Computed values

[r2SCAN molecular dynamics] α-cristobalite SiO2(101) with 4.9 OCH3 per nm², one impact of a neutral 50 eV Ar atom, incident along the normal, on a line that passes 2.00 Å from H 1.9 Å above the top and 1.51 Å from H 0.6 Å above the top, slab at 0 K (remark: one trajectory, not a mean): closest approach d_min of the incident particle to any C atom = 2.43 Å, closest approach d_min of the incident particle to any H atom = 1.72 Å, closest approach d_min of the incident particle to any O atom = 1.69 Å, closest approach d_min of the incident particle to any Si atom = 1.47 Å, maximum Si recoil energy in the slab = 6.93 eV, maximum O recoil energy in the slab = 5.91 eV
[RPBE] P-for-Al substitution at the CSL interface of Al3Sc(111) and Ti-terminated TiN(111), one solute atom per 0.87 nm², with TiN strained -3.4% and -3.4% to fit a 1:4 surface-cell match at 0° rotation (remark: the same calculation in r2SCAN missed its lab check; an idealized interface, with no sites tried inside the TiN; the conductor would break within itself first): ΔW_sep per solute atom (Rice-Wang), solute on the Al3Sc fracture surface, negative for embrittlement = -0.50 eV
[HSE06] orthorhombic YF3 in Pnma, #62, phosphorus interstitial (P_i) (remark: a lower state may be missing; the host's gap may be too narrow; this method missed its lab check): (+3/+1) level relative to the valence band maximum = 4.96 eV, (+3/+1) level's depth below the conduction band minimum = 5.26 eV, (+1/0) level relative to the valence band maximum = 5.64 eV, (+1/0) level's depth below the conduction band minimum = 4.59 eV, (0/-1) level relative to the valence band maximum = 6.21 eV, (0/-1) level's depth below the conduction band minimum = 4.01 eV
[r2SCAN on HSE06 geometries] monoclinic ZrO2, silicon–calcium defect pair (Si_Zr–Ca_Zr), charge -1, spin 1/2, about C1 symmetry, nucleus: O with 3 Zr at 2.03 to 2.14 Å, 2.73 Å from the atom with the most spin (remark: this charge is never the stable one; in a test radical the isotropic part was over 25% off the all-electron value): a_iso(¹⁷O) = -8.00 MHz, uniaxial hyperfine constant b of the oxygen-17 nucleus (A∥ = a + 2b) = -6.05 MHz
[r2SCAN on HSE06 geometries] rutile (TiO2), hydrogen–aluminum defect pair (H_i–Al_Ti), charge +1, spin 1/2, about C1 symmetry, nucleus: Ti with 6 O at 1.83 to 2.16 Å, 2.14 Å from the atom with the most spin (remark: in a test radical the isotropic part was over 25% off the all-electron value): isotropic hyperfine parameter a for ⁴⁷Ti = 4.00 MHz, ⁴⁷Ti anisotropic hyperfine coupling b (A∥ = a + 2b) = -0.22 MHz
[r2SCAN ΔSCF on r2SCAN+rVV10 geometries] hydroxyl-covered (0001) face of alpha-Al2O3 bearing 15.3 bridged OH groups per square nanometre, C atom (in a molecule with no bond to the surface; bonded to 2 H and 2 C; one of 2 alike) of intact adsorbed tricarbonyl(1,3-cyclohexadiene)ruthenium, 0.73 nm⁻² coverage (remark: its lab check passed, but had no case like this): binding energy Eb of the carbon 1s level with respect to the vacuum level of the surface without adsorbates (calibrated to one measured line) = 289.81 eV
[HSE06] diamond cubic Si in Fd-3m, #227, chromium–indium defect pair (Cr_i–In_Si), charge 0, spin 5/2, about C3v symmetry, nucleus: Cr with 9 Si at 2.50 to 2.81 Å and 1 In at 2.64 Å, part of the defect and with the most spin (remark: transition-metal guests' couplings missed their lab check; the orbital term is left out, and may be large): ⁵³Cr A-tensor principal component of smallest magnitude = 17.0 MHz, ⁵³Cr A-tensor principal component of second-largest magnitude = 17.8 MHz, ⁵³Cr principal hyperfine coupling constant (largest in magnitude) = 17.8 MHz, core spin-polarisation contribution to the ⁵³Cr Fermi contact term = 42.9 MHz
[harmonic transition-state theory on rev-vdW-DF2] step 1,3-cyclohexadiene* → cyclo[CH2CHCHCHCHCH]* + H* on Ir(111) bearing a precoverage of 6.8 Cl atoms per nm², 1.03 nm² cell, chd: 1,3-cyclohexadiene (remark: this method missed its lab check on clean surfaces' barriers; the barrier may be too high, as the path starts above the reactants' lowest state; the layer rearranges into a higher form than its reference, and a lower one may exist; may be too fast, as any rise to the separated fragments isn't counted): log10(k1/s⁻¹), forward step, T = 200 °C = 7.5, log10(k1/s⁻¹), forward step, T = 300 °C = 8.5, log10(k1/s⁻¹), forward step, T = 400 °C = 9.2
[r2SCAN] zb-GaN:Be,Ge with Be on 16.7% and Ge on 16.7% of cation sites, zero pressure, one Ga32Be8Ge8N48 SQS (remark: not checked against measurements): lattice parameter a = 4.406 Å
[RPBE//rev-vdW-DF2] CH3CH2OH* → CH3CH2O* + H* on Mo(110) precovered with 1.7 C6H6/nm², simulation cell of 1.75 nm² in the surface plane: reverse barrier referenced to the products adsorbed separately = 1.55 eV
[r2SCAN] IrAl in Pm-3m, Cr migration by the vacancy mechanism, on Ir's site, paired with a vacancy of Ir: net Bader charge of the Cr atom in the transition state = 0.37 e, magnetic moment of Cr at the transition state = 2.88 μ_B, relaxation volume ΔV_rel at the transition state = 3.7 Å3, nearest chromium-aluminum distance at the transition state = 2.62 Å, nearest chromium-iridium distance at the transition state = 2.90 Å
[ωB97X-D3(BJ)] gas-phase protolysis InCp + CH3OH → In(CH3O) + CpH: reaction entropy ΔSr (298 K, 1 bar) = 27.2 J/(mol K), ΔZPVE from reactants to products = -3.2 kJ mol⁻¹
[RPBE on r2SCAN geometries] Ti2AlC in P63/mmc, #194, vacancy-assisted tin migration, replacing aluminum, with an aluminum-site vacancy as its partner (remark: not checked against measurements; activation energies built on it missed their lab check): in-plane migration barrier, (001) plane = 0.82 eV, highest saddle-point energy for solute jumps, relative to the most stable solute–vacancy pair = 0.74 eV
[r2SCAN+rVV10 on rev-vdW-DF2 geometries] clean Ta(110), ordered monolayer of the phosphonic acid C12H24F3O3P (R-PO(OH)2 → RPO3H* + ½ H2, R = 12,12,12-trifluorododecyl), molecular coverage 3.26 nm⁻², 1 per periodic cell (remark: not checked against measurements): average reaction energy per adsorbate (uncoated surface and gas as reference, negative = favourable) = -4.71 eV, work function of the unfunctionalized surface = 5.00 eV
[r2SCAN] interstitial Ge in a-SiOₓ with stoichiometry parameter x = 1.5, net charge 0, mean of the cells (remark: the glass is a bond-switching model; an electronic state is unsure): M_tot (migration transition state) = 0.0 μ_B, minimum Ge–neighbour separation at the saddle point of the migration path = 2.27 Å, network deformation energy of the glass in the activated state of the diffusion hop = 4.26 eV
[LAK on r2SCAN geometries] amorphous In-Ga-Zn oxide (In:Ga:Zn = 1:1:2), O atom (neighbours Ga at 1.83 Å (which has 4 O), Zn at 1.89 Å (3 O), In at 2.11 Å (5 O); 3.67 Å from the defect) at an O vacancy (charge +2; the missing O was bonded to 1 In and 2 Zn; nearest metals Zn at 2.0 Å, Zn at 2.4 Å, In at 2.7 Å, Ga at 3.1 Å and Ga at 3.5 Å) (remark: such values missed their lab check; a learned potential made the glass): nuclear quadrupole coupling constant C_Q of ¹⁷O = 4.91 MHz, EFG tensor asymmetry = 0.35
[optB88-vdW//rev-vdW-DF2] C2H4* on Hf/N-terminated HfN(100) (remark: the same calculation in rev-vdW-DF2 missed its lab check): E_ads (negative if bound) = -1.14 eV, reaction energy of formation from gaseous CH4 and gaseous H2 = 1.17 eV
[PBEsol on HSE06 geometries] rutile GeO2 in P42/mnm, Fe on Ge's site, charge -1, spin 5/2, about D2h symmetry, nucleus: O with 2 Ge at 1.83 Å and 1 Fe at 1.99 Å, 1.99 Å from the atom with the most spin, mean of 2 alike: a_iso(¹⁷O) = -18.0 MHz, uniaxial hyperfine constant b of the oxygen-17 nucleus (A∥ = a + 2b) = -1.97 MHz, nuclear quadrupole coupling constant of ¹⁷O = 6.60 MHz, local spin population from Voronoi analysis = 0.101 electrons
[r2SCAN ΔSCF on r2SCAN+rVV10 geometries] H-terminated Si0.5Ge0.5(100)-(2×1) (one H per dimer atom), C atom (in CH3O; bonded to 3 H and O) of reacted HCHO (turned into CH3O (with H from the slab, on Si)), 0.82 nm⁻² coverage (remark: one random arrangement of the alloy; other products may be lower): binding energy Eb of the carbon 1s level with respect to the vacuum level of the surface without adsorbates (calibrated to one measured line) = 290.89 eV
[binary-encounter-Bethe (BEB) theory on G0W0 levels//ωB97X-D3(BJ)] gaseous AuCl(PF3), name: chloro(trifluorophosphine)gold (remark: not checked against measurements): maximum total electron-impact ionization cross section = 15.1 Å², electron impact energy at maximum σ_ion = 86 eV
[r2SCAN] bulk diffusion of W in Cu (remark: this method missed its lab check): overall diffusion activation energy (migration plus any defect formation) = 2.27 eV
[RPBE] Mo5Si3 in I4/mcm, #140, W5Si3-type, (010)[001] shear, other stress components relaxed (remark: the same calculation in r2SCAN missed its lab check): ideal shear strength (ISS) taken as the first peak in true stress = 15.5 GPa
[r2SCAN] Ti2AlN in P63/mmc, #194, vacancy-assisted antimony migration, replacing aluminum, with an aluminum-site vacancy as its partner (remark: not checked against measurements; activation energies built on it missed their lab check): in-plane migration barrier, (001) plane = 0.81 eV, highest saddle-point energy for solute jumps, relative to the most stable solute–vacancy pair = 0.52 eV
[r2SCAN] diamond-cubic Ge in Fd-3m, #227, lithium–vacancy defect pair (Li_i–V_Ge), net magnetization 1 μB (q = -2), 0 μB (q = -3) (remark: less sure for a partly filled level; depends on the cell's size; this method missed its lab check): (-2/-3) level relative to the valence band maximum = 0.38 eV, (-2/-3) level's depth below the conduction band minimum = 0.07 eV